Simulation summary

| Compound | Symmetry | Functional | Elastic constant C11 [GPa] | Elastic constant C12 [GPa] | Elastic constant C44 [GPa] |
|---|---|---|---|---|---|
| simple cubic germanium | - | PET-OMat-S (machine-learned potential) | 175.2 | 30.40 | -2.37 |
| Li-Ag-Au-Sn compound LiAgAuSn | F-43m, #216 | PET-OMat-S (machine-learned potential) | 68.29 | 74.72 | 40.14 |